1. Pd14FeTa (space group P4/mmm), Pt_Pd (site 4 of 5), 1/28 substitution: r²SCAN DOS near E_F (about ±0.4 eV) 0.888 states/eV per atom, spin polarization near the Fermi level -14.39 %, net spin magnetisation per cell 9.481 Bohr magnetons, max. atomic spin moment m_s 3.603 Bohr magnetons
2. Ga4Ni3Sr3 (space group R3m), Va_Ga× (6-fold site), 30-atom host supercell: r²SCAN (remark: doubtful: the average over energy may be far from the value at the Fermi level itself, and can even change the other way) DOS near E_F (about ±0.4 eV) 0.505 states/eV per atom
3. IrZrAs (space group Imm2), Va_Zr× (16-fold site), 24-atom host supercell: r²SCAN DOS near E_F (about ±0.4 eV) 0.476 states/eV per atom
4. CaZrMn4Si4 (space group P4/mmm), Ga substituting for Si (site 2 of 2), 1 in 16: GGA-PBEsol DOS near E_F (about ±0.4 eV) 0.630 states/eV per atom, net spin magnetisation per cell 30.15 Bohr magnetons, max. atomic spin moment m_s 2.002 Bohr magnetons
5. InRh3Mg3 (space group R-3m): HSE DOS near E_F (about ±0.4 eV) 0.218 states/eV per atom, G_VRH 64.42 GPa, polycrystalline Young's modulus (Hill) 162.5 GPa, elastic tensor component C11 210.1 GPa, elastic tensor component C12 78.11 GPa, elastic tensor component C13 68.60 GPa
6. Al4ZnNi2Ti (space group C2/m): HSE DOS near E_F (about ±0.4 eV) 0.312 states/eV per atom
7. V2CS (space group R-3m), I_S, 1/7 substitution: TM DOS near E_F (about ±0.4 eV) 0.657 states/eV per atom
8. Ti5Si3O (space group P63/mcm): OFR2 DOS near E_F (about ±0.4 eV) 0.533 states/eV per atom
9. Hf3Ti2VN6 (space group P3m1), neutral N vacancy (site 4 of 6), 48-atom cell: r²SCAN (remark: doubtful: the cells may be in different spin or electronic states, so their differences needn't come from the stated change) DOS near E_F (about ±0.4 eV) 0.432 states/eV per atom, net spin magnetisation per cell 6.963 Bohr magnetons
10. PdYBa2O6 (space group Fm-3m), La_Y, 1/4 substitution: MS-B86bl DOS near E_F (about ±0.4 eV) 0.838 states/eV per atom
11. W4Ta2ZrHfC8 (space group P-1): r²SCAN DOS near E_F (about ±0.4 eV) 0.231 states/eV per atom, mixing enthalpy with respect to C2/m HfTaW2C4 and C2/m ZrTaW2C4 0.422 meV atom⁻¹
12. Mg2HfIn (space group P4/mmm), neutral In-on-Mg antisite, 32-atom cell: r²SCAN+D3(BJ) DOS near E_F (about ±0.4 eV) 0.391 states/eV per atom